| Crystal | Case | Theory | Remark | Result |
|---|---|---|---|---|
| SiO2(101) (α-cristobalite, 4.9 single silanols/nm²) | band of the O-H stretch of OH bonded to Hf (the highest in wavenumber of 3 such; one mode per cell) at the reacting site before the step Hf-O-H* + SiH3(NiPr2) → Hf-O-SiH3* + HNiPr2 (earlier: HfCl4 binds at O-H and loses Cl as HCl, then H2O replaces the grafted group's Cl with OH, releasing HCl (three times)), cell area 1.6 nm² | DFT-PBEsol | - | average length of the bonds undergoing the stretching vibration 0.964 angstrom |
| Si(001)-2×1 surface without adsorbates | band of the Ge-H stretch of GeH bonded to three Si (one mode per cell) at the reacting site after the step GeH4(g) → GeH3* + H* (at neighbouring atoms of two dimers in one row (bare Ge and bare Ge)), cell area 2.4 nm² | DFT-PBEsol | the product may have lower forms | average length of the bonds undergoing the stretching vibration 1.551 angstrom |
| amorphous Si3N4 with 4.3 F and 4.3 NH per nm² | band of the N-H stretch of NH bonded to two Si (3 modes per cell), cell area 1.2 nm² | DFT-PBEsol | one small patch, and a learned potential made the glass | average length of the bonds undergoing the stretching vibration 1.021 angstrom |
| fluorinated anatase TiO2(001), with 4.7 terminal F per nm² | band of the Ti-F stretch of F bonded to Ti (6 modes per cell), 1.3 nm² cell | DFT-PBEsol | the real surface's full reconstruction is left out | average length of the bonds undergoing the stretching vibration 1.741 angstrom |
| bare (0001) surface of α-Al2O3 | band of the symmetric N-C stretch of CH3 bonded to N (mixed with the rock of CH3 bonded to N; one mode per cell) at the reacting site after the step SiMe3(NMe2) → SiMe3* + NMe2*, cell area 1.4 nm² | r2SCAN+rVV10 | the product may have lower forms | average length of the bonds undergoing the stretching vibration 1.445 angstrom; bond-projected interatomic force constant in Cartesian coordinates 20.7 eV/Å²; weight of the assigned motion in the band 48 % |
| GaAs(100)-(2×2), ending in As-S pairs | band of the As-S stretch of S bonded to As and two Ga (mixed with the symmetric Ga-S stretch of S bonded to As and two Ga; one mode per cell), 1.3 nm² cell | rev-vdW-DF2 | - | average length of the bonds undergoing the stretching vibration 2.373 angstrom |
| amorphous HfO2 with 6.7 OH per nm² | band of the O-H stretch of hydrogen-bonded OH bonded to two Hf (the higher in wavenumber of 2 such; one mode per cell), 1.2 nm² cell | r2SCAN+rVV10 | one small patch, and a learned potential made the glass | average length of the bonds undergoing the stretching vibration 0.978 angstrom; bond-projected interatomic force constant in Cartesian coordinates 43.0 eV/Å²; H···O hydrogen-bond length 2.17 angstrom |
| AlN(10-10), with one NH2 on each top Al and one H on each top N | band of the N-H stretch of NH bonded to Al and Hf (one mode per cell) at the reacting site after the step N-H* + Hf(NEtMe)4 → N-Hf(NEtMe)3* + HNEtMe, 0.9 nm² cell | DFT-PBEsol | the product may have lower forms | average length of the bonds undergoing the stretching vibration 1.036 angstrom |
| otherwise H-covered Ge(110) | band of the Si-C stretch of CH3 bonded to Si (mixed with the wag of SiH2 bonded to C and Ge; one mode per cell) at the reacting site after the step SiH3CH3(g) → SiH2CH3* + H* (at two bonded surface atoms (bare Ge and bare Ge)), 1.4 nm² cell | r2SCAN+rVV10 | the product may have lower forms | average length of the bonds undergoing the stretching vibration 1.871 angstrom; bond-projected interatomic force constant in Cartesian coordinates 14.3 eV/Å²; weight of the assigned motion in the band 62 % |
| hydrogen-covered (100) face of Si0.5Ge0.5 (2×1 phase, one H bound to each dimer atom) | band of the Si-H stretch of SiH bonded to two Ge and Si (one mode per cell) at the reacting site after the step Si-H* + Hf(NMe2)4 → Si-Hf(NMe2)3* + HNMe2, cell area 1.2 nm² | r2SCAN+rVV10 | one random arrangement of the alloy; the product may have lower forms | average length of the bonds undergoing the stretching vibration 1.495 angstrom; bond-projected interatomic force constant in Cartesian coordinates 15.9 eV/Å² |
| 4H-SiC(0001), with one H on each top Si atom | band of the symmetric Si-C stretch of CH3 bonded to Si (one mode per cell) at the reacting site after the step Si-H* + SiMe3(NMe2) → Si-SiMe3* + HNMe2, 1.0 nm² cell | r2SCAN+rVV10 | the product may have lower forms | average length of the bonds undergoing the stretching vibration 1.882 angstrom; bond-projected interatomic force constant in Cartesian coordinates 13.3 eV/Å²; weight of the assigned motion in the band 79 % |